Crystal & Symmetry & Case & Functional & Theoretical VBM–CBM gap [eV] & measured \\
\hline
Ag2 S4 Si1 Zn1 & I$\bar{4}$, tetragonal & ε_[110] = +1.6%, uniaxial & HISS & 3.41 & unstrained Ag2 S4 Si1 Zn1 (Pc): optical gap = 3.28 eV \\
Pt3 Ru2 & R$\bar{3}$m, rhombohedral & ε$_{biax}$ = +1.6% in the (0001) plane & LDA & 0.00 & - \\